We ran r²SCAN on Ge substituting for P (site 1 of 4) in Al8P5Sb3 [Amm2] (1 in 20) and found that its calculated widest DOS gap near the Fermi level EF is 0.976 eV and its calculated highest occupied to lowest unoccupied eigenvalue gap is 0.000 eV.
We ran HSE on a neutral Zn-on-Ti antisite in Ti4Pd4Zn [I4/mmm] (27-atom cell) and found that its DOS within ~0.4 eV of EF is 0.564 states/eV per atom.